Computed values

When a surface Ni atom (bonded to 4 Si, and to Cl and Hf of the adsorbate; 0.3 Å above the adsorbate-free surface's top heavy atom) beside intact adsorbed HfCl4 on clean NiSi(010) (Pnma setting, b the shortest axis) (0.89 nm⁻² coverage) is calculated with r²SCAN ΔSCF on r²SCAN+rVV10 geometries (remark: its lab check passed, but had no case like this; the thin slab distorts; the surface is metastable, as it has a lower form), the Ni 2p3/2 CLS relative to the substrate component is -0.73 eV, the initial-state contribution to the Ni 2p3/2 core-level shift relative to the substrate peak is -0.74 eV and the screening component of the substrate-referenced nickel 2p3/2 binding-energy shift is 0.01 eV.